First-principles data

Calculations on the reaction [C2H3O2]* + Ru(tmm)(CO)3 → [C2H3O2]Ru(tmm)(CO)2* + CO (Ru(tmm)(CO)3 = tricarbonyl(trimethylenemethane)ruthenium) at a full inhibitor layer of acetic acid (bound by AcOH + OH* → C2H3O2* + H2O; 3.9 per nm²), less one molecule per cell, on amorphous Ta2O5 with 4.7 OH per 100 Å² of surface (A = 1.27 nm², P = 10 Pa) with transition-state theory on rev-vdW-DF2//r2SCAN+rVV10 (remark: not checked against measurements; from a constrained structure, not a true saddle; one patch of a glass that a learned potential made; the slab has a lower form; with estimated vibrations) yield a log10(net TOF / s⁻¹) at 150 °C, without competing reactions of -11.3, a log10(net TOF / s⁻¹) at 250 °C, without competing reactions of -9.4 and a log10(net TOF / s⁻¹) at 350 °C, without competing reactions of -8.0.

With DFT-LDA, we obtain for α-PbO2-structured TiO2 with 2 Ti replaced by La and 2 O replaced by F in a cell of 8 formula units (relaxed to zero stress, lowest-energy configuration sampled) (remark: the same calculation in r2SCAN+rVV10 missed its lab check; the rutile cell is partly reconstructed; the α-PbO2-type cell is partly reconstructed; these methods wrongly put other TiO2 phases below rutile; the α-PbO2-type cell's phonons weren't tested) an energy relative to rutile of -226.3 meV per formula unit.

With r2SCAN+rVV10, we obtain for a short-circuited Pt(001)/PbTiO3(001)/Pt(001) capacitor with a tetragonal P4mm film (17 cation planes thick, ending in TiO2, fcc Pt strained to fit the film, abrupt single-domain model, with Sn in place of all the outermost cations at its top interface, polarized away from the top interface, planes counted from the interface that the polarization points away from) (remark: not checked against measurements) a mean net Bader charge on the cations of cation layer 7 of 2.29 e, a mean net Bader charge on the cations of cation layer 8 of 1.43 e, a mean net Bader charge on the cations of cation layer 9 of 2.29 e, a mean net Bader charge on the cations of cation layer 10 of 1.43 e, a mean net Bader charge on the cations of cation layer 11 of 2.29 e and a mean net Bader charge on the cations of cation layer 12 of 1.43 e.

With PBEsol on r2SCAN geometries, we obtain for one impact of a neutral 4 eV Xe atom on Pt(111) without adsorbates (incident angle 45° (0° = normal), undeflected path 1.08 Å from one Pt and 1.87 Å from a second, both in the topmost layer, sample at 0 K, frame with the highest force on the projectile) (remark: not checked against measurements; one trajectory, not a mean) a potential energy with respect to the substrate at rest and the projectile at infinite separation of 1.06 eV.

With scalar-relativistic LDA, we obtain for a two-atom system of uncharged Nb and Cd in free space (b = 0 trajectory on the lowest electronic state found, as a function of relative translational energy) (remark: not checked against measurements) a distance of closest approach r_0 at E = 1000 eV of 0.693 Å and a distance of closest approach r_0 at E = 3000 eV of 0.4904 Å.

With r2SCAN+rVV10, we obtain for the reaction Mo(C6H6)2 → C12H11Mo* + H* (by C-H scission) on Cu2O(100) with 5.6 bridging OH per nm² (a model of copper's native oxide) (1.43 nm² cell) (remark: this method missed its lab check on barriers; a lower path may exist; a structure isn't fully relaxed) an apparent barrier (transition state vs. separated reactants) of 0.67 eV.

Calculations on the decomposition CH3CH(OH)CH2NCH2* → CH3CH(O)CH2NCH2* + H* over Ni-terminated δ-Ni2Si(100), indexed with b < a < c with r2SCAN+rVV10//rev-vdW-DF2 (remark: the same calculation in rev-vdW-DF2 missed its lab check) yield an intrinsic activation energy of the surface step, from the adsorbed reactant of 0.80 eV and an apparent activation energy relative to the gas-phase reactant of -1.38 eV.

Calculations on Ti on Nb's site in B-Nb2O5 [C2/c] (with the pure elements as reservoirs) with r2SCAN with HSE06 band edges (remark: not checked against measurements) yield a ΔH_f (E_F = E_VBM + E_g/2) of 0.48 eV and a lowest-formation-energy charge state at midgap of -1 e.

Calculations on a Ga atom (bonded to 4 O; 3.36 Å from the defect) at interstitial H (charge -1; as H on metal; nearest metals Ga at 1.6 Å, Ga at 2.2 Å, Ga at 3.0 Å, Zn at 3.1 Å and Zn at 3.3 Å) in a-GaZnO (Ga:Zn = 1:1) with r2SCAN meta-GGA (remark: not checked against measurements; a learned potential made the glass; usually not the lowest form at this charge; without the cell's charged background, about 0.2 eV higher per unit of positive charge; with the core hole its sign may differ) yield an initial-state Ga 1s core-level shift (CLS) from the mean Ga binding energy in the defect-free film of 0.05 eV and an initial-state Ga 1s core-level shift (CLS) from the same atom's binding energy in the pristine structure of -0.05 eV.

With LC-ωPBE-D3(BJ)/SMD//B3LYP-D4, we obtain for the aqueous cleavage of the Si-O bond of SiF3-OSi(OH)3 (a cluster model of SiO2) by H2F3⁻ (3 further explicit waters, etchant at 1 mol/L, associative path) (remark: this method missed its lab check; the change with temperature is unreliable) a log10 of the per-bond transition state theory rate in s⁻¹ at 80 °C in 1 M etchant of 8.4.

Calculations on β-Ga2O3 (C2/m) with H on 1.11% of the O sites (6.3×10²⁰ cm⁻³) (periodic array of neutral dopants, site beside 3 Ga (1 of them tetrahedral), at the undoped r2SCAN lattice, site symmetry m, no spin-orbit coupling) with TASK on r2SCAN geometries (remark: the same calculation in HSE06 missed its lab check; another form is close in energy, and other methods may prefer it) yield a theoretical bandgap shift upon doping, measured between the host-like band edges of 0.050 eV.

Calculations on C solute diffusion along the fcc-Rh Σ7 (321)/[-111] symmetric tilt GB with GGA-PBEsol (remark: the same calculation in r2SCAN missed its lab check) yield an E_segr vs the solute in its ground-state site in bulk Rh (<0 = bound) of -0.41 eV.

With rev-vdW-DF2, we obtain for the reaction SiCl(CH3)2* → Si(CH3)2* + Cl* on Co(0001) a stretched Si-Cl bond length in the TS geometry (bond breaking) of 2.33 Å, a magnitude of the imaginary frequency at the transition state in the rigid-slab approximation of 24 cm^-1, a transition-state net Bader charge of the adsorbate of -0.06 e and a ZPVE correction to the forward barrier height of -0.01 eV.

Calculations on a shorted capacitor of wurtzite Al0.67Sc0.33N (0001) between N-ended WN(0001) electrodes (8 cation planes thick, ordered alloy with zigzag chains of the rarer cation, NiAs-type WN strained to fit the film, abrupt single-domain model, at the interface that the polarization points toward) with r2SCAN+rVV10 (remark: not checked against measurements; an electrode reconstructed) yield a d(outermost film cations–first electrode plane) of 1.91 Å, an intralayer buckling of the electrode's 1st layer of 0.09 Å, an area-normalized Bader charge of the adjacent half-electrode of -5.98 e/nm², a mean Bader charge on the outermost nitrogen atoms of the film of -2.18 e and a height of the film's outermost N atom relative to its last cation plane of -0.52 Å.

Calculations on the etch step *HfBr2 + HBr(g) → *HfBr2-Br + H (on 1 O) (HBr splitting its H-Br bond; once the site has reacted with 2 HBr) on m-HfO2(001), clean surface (1.06 nm² supercell) with ωB97M-V//r2SCAN+rVV10 (remark: not checked against measurements; other bonds change too; the product isn't quite the equation's; the surface is metastable, as it has a lower form) yield a reaction energy with the separated reactants as the zero of energy of -1.49 eV.

Calculations on the reaction MoCl5 → MoCl4* + Cl* at a full inhibitor layer of acetylacetone (enol) (bound by Hacac → C5H7O2* + ½ H2; 3.4 per nm²) on bare TiN(100) surface (A = 1.78 nm², P = 10 Pa) with transition-state theory on rev-vdW-DF2//r2SCAN+rVV10 (remark: not checked against measurements; a product has no bond to the surface, and might desorb; each molecule is taken to wait as the bound ion; the adsorbed precursor is ionized, so this holds only at about one per cell; the product can fall back, so it assumes a further step that takes 1 s; with estimated vibrations) yield a log10(net TOF / s⁻¹) at 250 °C, without competing reactions of -6.0, a log10(net TOF / s⁻¹) at 400 °C, without competing reactions of -5.3 and a log10(net TOF / s⁻¹) at 550 °C, without competing reactions of -6.6.